Al2 Ga1 In2 N8 Y3 (Cm) (uniaxially strained by +1.2% along [100]) was studied in LDA, where its hole eff. mass (directional harmonic avg.) equals 1.095 m0.
Within PBEsol, hafnium silicate (P2) (uniaxially strained by -1.5% along [010]) (remark: doubtful) is found to have a hole eff. mass (directional harmonic avg.) of 3.157 m0.
CdZnTe2 (Cm) was studied in GLLB-SC, where its hole eff. mass (directional harmonic avg.) equals 0.242 m0.
Within GFN1-xTB (tight binding), NaAg3I4 (P-43m) is found to have a hole eff. mass (directional harmonic avg.) of 0.729 m0, a G_Hill of 6.88 GPa, a modulus of elasticity (Hill average) of 19.34 GPa, an elastic stiffness c11 of 40.09 GPa and an elastic stiffness c12 of 30.92 GPa.